Calculated properties

r2SCAN predicts that H diffusion along the coincidence interface of Ir(111) with Al-terminated α-Al2O3(0001) (matched at 3:1 surface cells, rotated by 30°, Al2O3 strained by -1.1% and -1.1%) (remark: this method missed its lab check; an idealized interface; the cell's two interfaces act on each other across the thin layer) has a substitutional hydrogen energy relative to the most stable hydrogen state there of 0.71 eV and a relative energy of interstitial H, referenced to the most stable H state there of 0.00 eV.
detailed balance with unit sticking on rev-vdW-DF2 predicts that Al(N(CH3)2)2Cp adsorbed on the Al/Ru-terminated RuAl(110) surface (remark: this method missed its lab check on binding energies; an adsorbate's ring lies on the surface, and has nearly left its metal) has a common logarithm of the desorption rate coefficient k_des in s⁻¹ at 200 °C of -21.2, a common logarithm of the desorption rate coefficient k_des in s⁻¹ at 300 °C of -13.6 and a common logarithm of the desorption rate coefficient k_des in s⁻¹ at 400 °C of -8.3.
RPBE predicts that a single W adatom on Ta(110) with Pb in a quarter of its top layer (remark: the same calculation in r2SCAN+rVV10 missed its lab check on metal adatoms; the adatom is metastable, as it's lower once it enters or rearranges the surface; the added element's arrangement is assumed) has an adatom adsorption energy E_ads (gas-phase atom as zero, negative if bound) of -5.193 eV.
detailed balance with unit sticking on rev-vdW-DF2 predicts that iPr-dad adsorbed on Al-terminated NiAl(100) (iPr-dad: 1,4-diisopropyl-1,4-diazabutadiene) (remark: this method missed its lab check on binding energies) has a common logarithm of the desorption rate coefficient k_des in s⁻¹ at 200 °C of -24.2, a common logarithm of the desorption rate coefficient k_des in s⁻¹ at 300 °C of -16.5 and a common logarithm of the desorption rate coefficient k_des in s⁻¹ at 400 °C of -11.1.
RPBE on r2SCAN geometries gives a substitutional osmium impurity at the aluminum site in AlTiN2 [I4_1/amd] (ordered alloy) (remark: not checked against measurements) a solution energy of Os relative to bulk Os and bulk Al of 3.77 eV.
TASK predicts that interstitial O near the interface of HfO2 on GaN(0001) (5.4 Å into the GaN from interface 2, the N face, (000-1), of GaN against HfO2, bonded to 4 Ga at charge +2, bonded to 2 Ga + 1 N at charge 0) (remark: one site in one model; includes a wider rearrangement of the stack; the defect moves or rebonds away from this site; the same calculation in HSE06 missed its lab check) has a +2/0 trap level above the GaN valence band edge of 1.04 eV.
CCSD(T)//ωB97X-D3(BJ) predicts that the gas-phase dissociative electron attachment e⁻ + AsH(OiPr)2 → As(OiPr)2 + H⁻ (remark: not checked against measurements) has a 0 K thermochemical threshold energy of 2.21 eV.
harmonic transition-state theory on rev-vdW-DF2 predicts that the reaction Si(CH3)2(N(C(CH3)(NCH3))(CH3))* → Si(CH3)(N(C(CH3)(NCH3))(CH3))* + CH3* on Co(0001) (remark: this method missed its lab check on barriers) has a log10 of the rate constant of the forward reaction in s⁻¹ at 200 °C of 5.9, a log10 of the rate constant of the forward reaction in s⁻¹ at 300 °C of 7.1, a log10 of the rate constant of the forward reaction in s⁻¹ at 400 °C of 7.9 and a lg(k_rev/s⁻¹) at 300 °C, site-normalised, unit coverages of 6.0.
HSE06 on r2SCAN geometries gives an O atom (bonded to 3 In and 1 Ga; 3.74 Å from the defect) at an O vacancy (charge +2; the missing O was bonded to 1 In and 2 Ga; nearest metals Ga at 2.6 Å, In at 2.7 Å, In at 2.9 Å, Ga at 2.9 Å and Ga at 3.5 Å) in amorphous In-Ga-O with In:Ga = 2:1 (remark: such values missed their lab check; a learned potential made the glass; includes a lasting rearrangement of the glass) a ¹⁷O quadrupolar coupling constant C_Q of 2.08 MHz.
transition-state theory on PBEsol with r2SCAN+rVV10's prefactor gives a single W adatom on Ru(0001) with Ti in a quarter of its top layer (remark: not checked against measurements; the added element's arrangement is assumed) an adatom hop rate per path along the easy diffusion direction at 25 °C of 4.2e-18 s⁻¹, an adatom hop rate per path along the easy diffusion direction at 100 °C of 4.3e-12 s⁻¹, an adatom hop rate per path along the easy diffusion direction at 250 °C of 3e-05 s⁻¹ and an adatom hop rate per path along the easy diffusion direction at 400 °C of 0.19 s⁻¹.
binary-encounter-Bethe (BEB) theory on G0W0 levels//ωB97X-D3(BJ) predicts that gaseous Hacnac (name: 4-methylamino-3-penten-2-one) (remark: not checked against measurements) has a peak position of the electron-impact ionization cross section of 76 eV.
PBEsol ΔSCF on r2SCAN+rVV10 geometries gives a C atom (bonded to O and 2 C) of intact adsorbed hexafluoroacetylacetone (enol) on hydroxylated (001) face of monoclinic-phase HfO2 bearing 7.6 bridging OH groups per square nanometer (adsorbed at an areal density of 0.95/nm²) (remark: not checked against measurements; at best metastable, as a reacted form is lower) a C 1s core-level shift (CLS) with respect to the C atom of the free Hhfac molecule that is bonded to O and 2 C and lies 1.31, 1.36 and 1.52 Å from its heavy neighbours of -2.51 eV.
HSE06 predicts that Mn on Hf's site in 1T-HfS2 [P-3m1] (remark: may be too deep; less sure for a partly filled d or f shell; this method missed its lab check) has a (0/1-) thermodynamic transition level above the valence band edge of 0.78 eV and a (0/1-) thermodynamic transition level below the conduction band edge of 1.08 eV.
r2SCAN with HSE06 band edges gives interstitial N in ZrSiO4 [I41/amd] (remark: a lower state may be missing; a charge may not be stable; an unsure finite-size correction; the carriers may be the host's own; the host's gap may be too narrow) a (5+/4+) thermodynamic transition level above the valence band edge of 0.29 eV and a (5+/4+) thermodynamic transition level below the conduction band edge of 6.16 eV.
harmonic transition-state theory on r2SCAN+rVV10//rev-vdW-DF2 gives the reaction MoO2(acac)2* → MoO2(CH3C(O)CC(CH3)O)(acac)* + H* on Mo(110) precovered with 1.7 acac per nm² (1.75 nm² cell, acac: acetylacetonate) (remark: the same calculation in rev-vdW-DF2 missed its lab check on clean surfaces' barriers; the barrier may be too high, as the path starts above the reactants' lowest state; the layer rearranges into a higher form than its reference, and a lower one may exist; the search may have missed a lower arrangement of the layer; may be too fast, as any rise to the separated fragments isn't counted) a log10 of the rate constant of the forward reaction in s⁻¹ at 200 °C of 5.9, a log10 of the rate constant of the forward reaction in s⁻¹ at 300 °C of 7.3, a log10 of the rate constant of the forward reaction in s⁻¹ at 400 °C of 8.2 and a log10 of the reactive sticking coefficient at 300 °C, neglecting site blocking by the layer of 0.0.
HSE06-D3(BJ)//r2SCAN+rVV10 gives the reaction P(SiH3)3(g) → P(SiH3)2* + SiH3* (dissociative adsorption; P(SiH3)2 goes to the Si adatom and SiH3 to the Si rest atom) at an adatom and the nearest rest atom (bare Si and bare Si) on unpassivated Si(111)-2×2 surface with silicon adatoms (1.54 nm² slab cell) (remark: r2SCAN+rVV10 missed its lab check on barriers; a spin crossing wasn't calculated) an apparent activation energy (TS relative to the separated reactants) of -1.31 eV and a backward reaction barrier of 1.53 eV.
HISS gives a Ge dangling bond (backed by three Ge) near the interface of GeO2 on Ge(001) (1.5 Å into the Ge from interface 2, total charge 0, reaction: Ge-H + HF → Ge-F + H2) (remark: one path at one site in one model; the reactants have a lower arrangement; not checked against measurements) a ΔE_IS relative to a lone neutral passivated DB and HF gas of 0.05 eV.
r2SCAN gives an O atom (bonded to 4 In; 3.76 Å from the defect) at interstitial H (charge +1; as a hydroxyl; nearest metals Ga at 2.4 Å, In at 2.6 Å, Ga at 2.6 Å, In at 2.9 Å and In at 2.9 Å) in amorphous oxide with a metal composition of In:Ga:Zn = 3:1:1 (remark: such values missed their lab check; a learned potential made the glass) a ¹⁷O quadrupolar coupling constant C_Q of 1.31 MHz and an asymmetry parameter η of the electric field gradient tensor of 0.85.
r2SCAN gives ZrC [Fm-3m] ((001)[110] shear loading, all other σ_ij = 0) a true shear stress at a shear strain of 21% of 27.4 GPa, a true shear stress at a shear strain of 24.5% of 28.6 GPa, a true shear stress at a shear strain of 28% of 28.5 GPa and a true shear stress at a shear strain of 31.5% of 27.3 GPa.
ωB97M-V//r2SCAN+rVV10 gives the reaction O-Ta(NtBu)(NEt2)2* + H2O → O-Ta(NtBu)(NEt2)(OH)* + HNEt2 (co-reactant's ligand exchange; following O-H* + Ta(NtBu)(NEt2)3 → O-Ta(NtBu)(NEt2)2* + HNEt2; the grafted Ta is bonded to one O of the surface) on OH-terminated amorphous Ta2O5 (4.7 OH/nm²) (1.27 nm² slab cell) (remark: not checked against measurements; one patch of a glass that a learned potential made; the starting surface has a lower form) an adsorption energy before reaction (negative if bound) of -0.72 eV, a ΔE_rxn from the separated reactants to the separated products of -0.35 eV, a reaction energy to the adsorbed product state, referenced to the separated reactants, before desorption of -1.26 eV and an energy needed to release the adsorbed product into the gas phase of 0.91 eV.
r2SCAN predicts that an oxygen vacancy next to an interstitial hydrogen atom in rutile GeO2 [P4_2/mnm] (charge +1, C2v symmetry, local vibrational mode: the 3rd highest of 3) (remark: the H fills the vacancy) has a kinetic energy distribution (KED) fraction for the H atom in the defect of 0.94 and a vibration angle of the defect's H atom with respect to the c-axis of 85 deg.
ωB97M-V//r2SCAN+rVV10 predicts that the reaction Ga* + 3 F* + 2 SiI4(g) → GaFI2(g) + 2 SiFI3(g) at the added Ga atom (originally bonded to 6 F) on GaF3(01-12) carrying one additional GaF3 formula unit (lateral cell area of 2.01 nm²) (remark: r2SCAN+rVV10 missed its lab check on which materials etch) has an overall energy of reaction per atom etched of 0.45 eV.
r2SCAN gives C at the Σ17 (530)[001] STGB in bcc W (preferred interstitial site, areal solute density 1/0.88 nm⁻²) (remark: this method missed its lab check) an energy of the segregated solute minus that of the solute on an interstitial site in bulk W of -2.83 eV.
r2SCAN ΔSCF on r2SCAN+rVV10 geometries predicts that a surface O atom (bonded to H and In, and to Zn of the adsorbate; donating an H bond to O; 2.1 Å below the adsorbate-free surface's top heavy atom) beside the adsorbed product of the step O-H* + O-ZnEt* → (O)2Zn* + C2H6 (earlier: ZnEt2 binds at O-H and loses Et as C2H6) on amorphous InGaZnO4 surface at a coverage of 6.9 OH per nm² (adsorbed at an areal density of 0.86/nm²) (remark: its lab check passed, but had no case like this; one small patch, and a learned potential made the glass; the surface is metastable, as it has a lower form; the product may have lower forms) has a binding energy E_b of the oxygen 1s level with respect to the vacuum level of the surface without adsorbates (calibrated to one measured line) of 535.97 eV, an E_B(O 1s) − E_B(substrate O 1s) of 1.43 eV, an initial-state contribution to the O 1s core-level shift relative to the substrate peak of 0.63 eV and a core-hole screening contribution to the O 1s BE shift relative to the substrate signal of 0.80 eV.